Computed values

PBEsol ΔSCF on r2SCAN+rVV10 geometries predicts that a surface Al atom (bonded to 3 O, and to Cl of the adsorbate; 0.6 Å above the adsorbate-free surface's top heavy atom; one of 3 alike) beside reacted PCl3 (split into P (on O) and 3 × Cl (on Al)) on clean α-Al₂O₃(0001) (adsorbate coverage of 0.73 per nm²) (remark: its lab check passed, but had no case like this; other products may be lower) has a core-level Al 2p3/2 binding-energy shift (relative to the substrate's own line) of 0.18 eV.